DFT-LDA predicts that cubic Ta2CrFe [Fm-3m] ((001) in-plane biaxial strain of +3%) has a mean atomic volume of 14.3 Å3/atom.